Calculated properties

Q: What does RPBE ΔSCF on r2SCAN+rVV10 geometries give for a surface Ta atom (bonded to 10 Ta, and to As of the adsorbate; level with the adsorbate-free surface's top heavy atom) beside reacted AsH3 (split into As (on Ta) and 3 × H (on Ta)) on clean Ta(110) (θ = 0.81 nm⁻²) (remark: its lab check passed, but had no case like this; other products may be lower)?
A: The E<sub>B</sub>(Ta 4f7/2) (E<sub>F</sub> = 0, calibrated to one experimental line) is 21.79 eV and the Ta 4f7/2 chemical shift referenced to the substrate's own Ta 4f7/2 line is 0.22 eV.